Calculated properties

Calculations on TbCd2Sn (#123) with r2SCAN+rVV10 yield a K_0 of 69 GPa. Calculations on Cu16Fe7InSn8Se32 (#121) with r2SCAN yield a mean atomic volume of 23.2 A^3/atom. With QSGW with the vertex, we obtain for beta-gallium nitride a fundamental gap from vertex-corrected quasiparticle self-consistent GW of 3.74 eV and a minimum direct band gap from QSGW with vertex corrections of 3.74 eV. Experiment gives GaN (F-43m) a band gap of 3.3 eV (zincblende, 0 K, direct) and a band gap of 3.23 eV (cubic, 300 K). With r2SCAN, we obtain for MgHgTe2 (#122) a crystal density of 5.76 g/cm³, a decomposition energy (negative if stable) of 14 meV atom⁻¹ and an atomization energy per atom of 2.29 eV per atom. Calculations on ZrTiSe4 (#10) with optB86b-vdW yield a crystal density of 5.41 g/cm³, a decomposition energy (negative if stable) of 19 meV atom⁻¹ and a N(E_F) of 0.19 per eV per atom. Calculations on interstitial H in Ca11Fe2N10 (Cm) with r2SCAN yield an E_bind (single H interstitial) of 0.83 eV, a ΔV on adding one H atom of -6.6 Å³ and a difference in total cell magnetic moment (with minus without one interstitial H atom) of 1 Bohr magnetons. Calculations on scheelite-type yttrium orthovanadate with r2SCAN yield a shear modulus of 64 GPa and a Young's modulus of 170 GPa. Experimentally, YVO4 (I41/amd) has a Young's modulus of 133 GPa. Calculations on the (0 1 0) face of potassium manganate (K2MnO4) (#62) with r2SCAN yield an E_surf of 0.31 J m⁻². Calculations on an interstitial Zn atom (Zn_i) in HgCdTeSe (#160) with a hydrogen-like model (on r2SCAN+rVV10's band mass) (remark: a hydrogen-like estimate) yield a HSE06 donor ionization energy of 0.00 eV and a deepest defect energy level above the VBM or below the CBM, whichever is closer (DFT-HSE06) of 0.02 eV. With r2SCAN+rVV10, we obtain for PtAu2Sn4 (#166) a magnetization M of 0.00 Bohr magnetons per atom. Calculations on a ThRu2Ge2(1 0 3) slab (#139) with r2SCAN yield an E_surf of 1.54 J m⁻². Calculations on Sc6WO12 (#148) with G0W0@r2SCAN yield a calculated difference between the direct and fundamental G0W0 band gaps without excitonic effects of 0.09 eV. Calculations on the (0001) surface of Ba6Pd2Ag (P-31m) with r2SCAN yield an E_surf of 0.34 J m⁻². Calculations on a Nb6OsAl(2 0 1) slab (#200) with r2SCAN yield an E_vac − E_F of 4.15 eV. Calculations on Co2Pd3 (#166) with r2SCAN yield a crystal density of 10.71 g/cm³, a decomposition energy (negative if stable) of 80 meV atom⁻¹, an atomization energy per atom of 4.29 eV per atom and a N(E_F) of 1.07 per eV per atom. Calculations on a C15 ZrCo2(1 0 0) slab with the study of adsorption in BEEF-vdW (on RPBE's structures) yield a σ_BEEF-vdW(ΔE_ads(H)) of 0.08 eV, a σ_BEEF-vdW(ΔE_ads(S)) of 0.32 eV and a BEEF-vdW ensemble uncertainty in the adsorption energy difference between H and S of 0.30 eV. Calculations on BiCu2O4 (#88) with r2SCAN+rVV10 yield a max. atomic moment of 0.55 Bohr magnetons and a net magnetization of 0.00 T. With r2SCAN, we obtain for a LaMg4Cu2(1 1 1) slab (#136) an E_vac − E_F of 3.27 eV. Calculations on a Heusler ScNi2Sn(2 2 1) slab (#225) (no spin) with r2SCAN (remark: perhaps lowered by a distortion) yield an E_surf of 1.53 J m⁻². With r2SCAN, we obtain for PrNiGe (#109) a shear modulus of 38 GPa and a Young's modulus of 100 GPa. With r2SCAN, we obtain for GdSi2 (I41/amd) a mean atomic volume of 19.4 A^3/atom. Calculations on a Na6BeO4(10-10) slab (#186) with r2SCAN+rVV10 yield an E_surf of 0.72 J m⁻². With r2SCAN, Reuss's bound at 300 K, we obtain for MgZr3O (#63) a r2SCAN-calculated K_Reuss at 300 K of 101.8 GPa. With the study of doping limits (r2SCAN, against HSE06's band edges), we obtain for La3GaO6 (Cmc21) an E_C − E_F at the n-type doping limit of 0.98 eV and a p-type dopability limit above the valence band edge of 1.09 eV. With r2SCAN, we obtain for MgCr2S4 (C2/m) an E_f of -1.24 eV per atom. With r2SCAN, we obtain for Hf3Ge2 (#127) an average energy of a set of vacancies of 2.50 eV. Calculations on Sb3AsTe3 (#166) with r2SCAN+D4 yield a magnetization M of 0.00 Bohr magnetons per atom. With r2SCAN+rVV10, we obtain for Hg7Cd8TaSe8S8 (P1) a crystal density of 6.46 g/cm³, a decomposition energy (negative if stable) of 141 meV atom⁻¹, an atomization energy per atom of 2.65 eV per atom and a N(E_F) of 0.07 per eV per atom. With HSE06, we obtain for Ca4As2Se (#122) a mean atomic volume of 25.5 A^3/atom. Calculations on a La2Ni9Al(1 1 0) slab (#65) with r2SCAN yield an E_surf of 1.73 J m⁻². With r2SCAN, we obtain for Zr6C2N (#136) a Wulff shape elongation of 1.18, a flatness of the equilibrium crystal shape of 1, a Wulff area ratio A_{hkl}/A_total for the dominant form of 43.5 %, a Wulff-averaged surface energy of 2.10 J m⁻², a formation energy of a 5-nanometer particle of -0.642 eV per atom and a sphericity of the Wulff shape of 0.96. Calculations on the (110) surface of Cu3TaTe2S2 (Cmm2) with r2SCAN yield an ionization potential of 4.62 eV.